First-principles data

| Compound | Case | Functional | Remark | Formation energy [eV atom⁻¹] |
|---|---|---|---|---|
| S8TaW3 | two-dimensional structure | GGA-PBEsol | doubtful: it includes the strain energy of another functional's geometry | -1.0 |